clean (110) facet of W, full inhibitor layer of benzenethiol (bound by PhSH → C6H5S* + ½ H2), supercell area 1.48 nm², surface density 2.0 molecules per nm² by optB88-vdW//r2SCAN+rVV10 (remark: r2SCAN+rVV10 missed its lab check on layers' densities and losses) => mean reaction energy per molecule -3.98 eV
non-crystalline HfO₂ with 6.7 surface OH groups per square nanometer, tris(methylcyclopentadienyl)yttrium adsorbed on a full inhibitor layer of (dimethylamino)trimethylsilane (bound by SiMe3(NMe2) + H* → SiC3H9* + C2H7N; 2.5 per nm²), 1.19 nm² surface unit cell by r2SCAN+rVV10 (remark: one patch of a glass that a learned potential made) => shortest distance from the molecule's H to an inhibitor's H 2.10 Å, height of the precursor's Y above the undisturbed layer's top heavy atom 1.5 Å, net Bader charge of the adsorbed molecule 0.00 e
pristine TiN(100), reaction [C4H9S]* + SiH3(NSi2H6) → NSi2H6* + [C4H9S]SiH3 at a full inhibitor layer of butanethiol (bound by BuSH → C4H9S* + ½ H2; 5.6 per nm²), less one molecule per cell,, 1.78 nm² slab cell, gas phase at 10 Pa by transition-state theory on r2SCAN+rVV10 (remark: not checked against measurements; a higher saddle may lie on the way; an unconfirmed saddle; its electronic state is in doubt; other bonds change too; the reference layer relaxed to a lower form; with estimated vibrations) => log10 of the prefactor of the reaction from the adsorbed state in s⁻¹ (250 °C) 8.5, log10 of the rate constant of the reaction from the adsorbed state in s⁻¹ (250 °C) -9.3
non-crystalline SiO₂ with 4.1 surface OH groups per square nanometer, reaction O-[C3H9Si]* + Ir(MeCp)(chd) → O-Ir(chd)* + [C3H9Si]MeCp (Ir(MeCp)(chd) = (1,3-cyclohexadiene)(methylcyclopentadienyl)iridium) at a full inhibitor layer of (dimethylamino)trimethylsilane (bound by SiMe3(NMe2) + H* → SiC3H9* + C2H7N; 2.8 per nm²), 1.45 nm² surface unit cell by ωB97M-V//r2SCAN+rVV10 (remark: not checked against measurements; from a constrained structure, not a true saddle; one patch of a glass that a learned potential made; the slab has a lower form) => transition-state energy (relative to the separated reactants) 3.74 eV, activation barrier (from the adsorbed state) 4.50 eV
bare Cu(111), reaction HfCpCl3 → Hf(C5H5)Cl2* + Cl* (HfCpCl3 = trichloro(cyclopentadienyl)hafnium) at a full inhibitor layer of acetic acid (bound by AcOH → C2H3O2* + ½ H2; 6.7 per nm²), 1.48 nm² cell, gas at 10 Pa by transition-state theory on rev-vdW-DF2//r2SCAN+rVV10 (remark: not checked against measurements; an unconfirmed saddle; the inhibitors move aside, over an unknown barrier; the product can fall back, so it assumes a further step that takes 1 s; with estimated vibrations) => log10 of the net rate per site in s⁻¹, ignoring competing reactions (150 °C) -11.4, log10 of the net rate per site in s⁻¹, ignoring competing reactions (250 °C) -9.6, log10 of the net rate per site in s⁻¹, ignoring competing reactions (350 °C) -9.8
bare Ru(0001), reaction Ru(acac)3 → C15H20O6Ru* + H* (by C-H scission; Ru(acac)3 = tris(acetylacetonato)ruthenium) at a full inhibitor layer of (dimethylamino)trimethylsilane (bound by SiMe3(NMe2) → SiC5H14N* + ½ H2; 1.9 per nm²), 1.57 nm² cell, gas at 10 Pa by transition-state theory on r2SCAN+rVV10 (remark: not checked against measurements; an unconfirmed saddle; assumes that the H is carried off; the inhibitors move aside, over an unknown barrier; with estimated vibrations) => log10 of the net rate per site in s⁻¹, ignoring competing reactions (150 °C) -4.6, log10 of the net rate per site in s⁻¹, ignoring competing reactions (250 °C) -5.0, log10 of the net rate per site in s⁻¹, ignoring competing reactions (350 °C) -5.3